formula & space group & theory & phonon-limited resistivity at 300 K [μΩ cm] \\
\hline
Mg$_{2}$HfB$_{6}$ & P6/mmm, no. 191 & DFT (PBEsol) & 10.2 \\
Ti$_{5}$CdB$_{8}$ & P$\bar{6}$m2, no. 187 & r2SCAN meta-GGA & 13.2 \\
CaYMgSi$_{2}$ & Pnma, no. 62 & r2SCAN meta-GGA & 45.9 \\
MgRu$_{2}$Ir$_{3}$ & P4mm, no. 99 & r2SCAN meta-GGA & 15.8 \\